Simulation summary

r²SCAN+rVV10 gives ordered MoTaS$_{3.5}$Se$_{0.5}$ (space group No. 156) a density of states within about 0.4 eV of the Fermi energy of 0.318 states/eV per atom.

rev-vdW-DF2 predicts that P4NI (space group P3m1) (remark: doubtful) has a density of states within about 0.4 eV of the Fermi energy of 0.238 states/eV per atom.

LDA gives Ni$_3$CoSi$_8$ (space group No. 47) (pressure: 5 GPa) (remark: doubtful) a density of states within about 0.4 eV of the Fermi energy of 0.165 states/eV per atom.

rSCAN predicts that In2Al4PAs5 (space group P3m1) (+3.6% shear strain between [1-100] and [11-20]) has a density of states within about 0.4 eV of the Fermi energy of 0.254 states/eV per atom.

PBE gives Fe8Co7Ni (space group P4/mmm) a density of states within about 0.4 eV of the Fermi energy of 0.823 states/eV per atom, a spin polarisation in the vicinity of the Fermi level of -64.06 % and a largest atomic spin magnetic moment of 2.765 μB.

PBEsol predicts that TiTaNbC3 (space group P-3m1) (at 4 GPa) has a density of states within about 0.4 eV of the Fermi energy of 0.311 states/eV per atom.

PBEsol gives ZrSi$_5$Ge$_5$C (space group No. 8) a density of states within about 0.4 eV of the Fermi energy of 0.132 states/eV per atom.

LDA gives Al$_5$ZrC$_6$ (space group No. 12) (shear strain of +4.5% between the [010] and [001] directions) a density of states within about 0.4 eV of the Fermi energy of 0.519 states/eV per atom.

PBEsol+U predicts that LaSr (space group No. 65) has a density of states within about 0.4 eV of the Fermi energy of 1.634 states/eV per atom.

revTPSS predicts that Zn$_4$Mn (space group No. 229) (+2% uniaxial deformation along [001]) (remark: not the ground state; doubtful) has a density of states within about 0.4 eV of the Fermi energy of 0.732 states/eV per atom.

WC gives PbSiCSn (space group P3m1) (on the lattice of GeSiCSn) a density of states within about 0.4 eV of the Fermi energy of 0.345 states/eV per atom.

LDA predicts that Al$_3$B$_3$N$_5$Sb (space group No. 156) (remark: doubtful: the cells may differ in a second way, such as a distortion that only some of them made, so their differences needn't come from the stated change) has a density of states within about 0.4 eV of the Fermi energy of 0.141 states/eV per atom.

WC predicts that ordered BaFe$_2$S$_{1.5}$Se$_{1.5}$ (space group No. 38) (remark: doubtful) has a density of states within about 0.4 eV of the Fermi energy of 0.706 states/eV per atom.

r2SCAN gives NiAgCo (space group No. 156) (-2.25% uniaxial deformation along [0001]) (remark: doubtful) a density of states within about 0.4 eV of the Fermi energy of 0.929 states/eV per atom and a largest atomic spin magnetic moment of 1.960 μB.

LAK predicts that SiNb$_2$N$_3$ (space group No. 164) has a density of states within about 0.4 eV of the Fermi energy of 0.310 states/eV per atom.

MS2 gives V$_3$IrO$_8$ (space group No. 12) a density of states within about 0.4 eV of the Fermi energy of 0.346 states/eV per atom, a spin polarisation in the vicinity of the Fermi level of 75.08 % and a largest atomic spin magnetic moment of 0.951 μB.

PBE+U predicts that InCuO (space group C2/c) (at 4 GPa) has a density of states within about 0.4 eV of the Fermi energy of 0.173 states/eV per atom.

PBEsol predicts that Fe4Co3Pd (space group P4/mmm) (P4/mmm order with 50% unlike pairs) has a density of states within about 0.4 eV of the Fermi energy of 0.886 states/eV per atom, a spin polarisation in the vicinity of the Fermi level of -57.62 %, a largest atomic spin magnetic moment of 2.729 μB and an E − E(Im$\bar{3}$m ordering) of -33.47 meV per atom.

PBE predicts that VTi$_2$HfO$_8$ (space group No. 47) (shear strain of +3.6% between the [010] and [001] directions) (remark: doubtful) has a density of states within about 0.4 eV of the Fermi energy of 0.246 states/eV per atom and a spin polarisation in the vicinity of the Fermi level of 94.61 %.

LDA predicts that ZrPbCl$_6$ (space group No. 51) (remark: doubtful) has a density of states within about 0.4 eV of the Fermi energy of 0.294 states/eV per atom.

PW91 predicts that cubic In$_5$AgS$_8$ ((001) in-plane biaxial strain of +1%) (remark: doubtful) has a density of states within about 0.4 eV of the Fermi energy of 0.051 states/eV per atom.

r²SCAN+D3(BJ) gives W$_3$TaS$_7$Te (space group No. 8) a density of states within about 0.4 eV of the Fermi energy of 0.225 states/eV per atom.

PBE predicts that CrW$_2$O$_9$ (space group No. 65) has a density of states within about 0.4 eV of the Fermi energy of 0.230 states/eV per atom.

r2SCAN gives Rh2Ni3Al10 (space group P4/mmm) (+3% biaxial strain in the (001) plane) a density of states within about 0.4 eV of the Fermi energy of 0.366 states/eV per atom.

PBEsol predicts that LuRe6Sn6 (space group P6/mmm) (+2.4% biaxial strain in the (0001) plane, other dimensions held) has a density of states within about 0.4 eV of the Fermi energy of 0.917 states/eV per atom and an avg. in-plane stress (+ = tension) of 9.592 GPa.

SCAN predicts that Fe$_2$CsSiAs (space group No. 107) (ferromagnetic configuration) has a density of states within about 0.4 eV of the Fermi energy of 0.478 states/eV per atom, a spin polarisation in the vicinity of the Fermi level of -45.13 % and a largest atomic spin magnetic moment of 1.741 μB.

r²SCAN+rVV10 predicts that yavapaiite-type MoBaP$_2$O$_8$ ((001) in-plane biaxial strain of +1.6%) (remark: doubtful) has a density of states within about 0.4 eV of the Fermi energy of 0.212 states/eV per atom and a spin polarisation in the vicinity of the Fermi level of 100 %.

LDA gives Al$_8$Ni$_4$Co$_3$Rh (space group No. 123) (+2.4% uniaxial deformation along [001]) a density of states within about 0.4 eV of the Fermi energy of 0.487 states/eV per atom, a strain energy per atom of 1.415 meV per atom and a stress along the uniaxial loading direction (positive for tension) of 1.876 GPa.

PBEsol predicts that MgCuAl4O8 (space group F-43m) (+1% uniaxial strain along [001]) (remark: doubtful) has a density of states within about 0.4 eV of the Fermi energy of 0.238 states/eV per atom and a spin polarisation in the vicinity of the Fermi level of -76.93 %.

LDA gives LiZr4N4Cl4 (space group R-3m) (remark: doubtful) a density of states within about 0.4 eV of the Fermi energy of 0.157 states/eV per atom.

PBE+D3(BJ) gives Mo$_3$TaS$_8$ (space group No. 25) a density of states within about 0.4 eV of the Fermi energy of 0.229 states/eV per atom.

r2SCAN gives cubic Ti$_2$C a density of states within about 0.4 eV of the Fermi energy of 0.492 states/eV per atom.